DFT results

Calculations on GeSi₉W₅ (I4mm, no. 107) with HSE06 yield a formation energy of -0.3 eV/atom.